crystal & symmetry & theory & formation energy [eV/atom] \\
\hline
monoclinic thallium gallium selenide & #15 & DFT (PBEsol) & -0.53 \\